First-principles data

| Compound | Case | Theory | Remark | ICOHP before modification, averaged over the intact back bonds to the Ni and Si neighbors of surface Si that goes on to bind 2 added S [eV] | ⟨ICOHP⟩ after modification (intact back bonds to Ni and Si, surface Si with 2 added S) [eV] |
|---|---|---|---|---|---|
| initially bare NiSi(010) surface (Pnma, shortest axis b) at an adsorbed S coverage of 7.1 nm⁻² | cell area 1.13 nm² | r2SCAN+rVV10 | a rebuilt layer, which a real surface needn't reach; from a provisional projection; the starting surface has a lower form | -2.12 | -1.81 |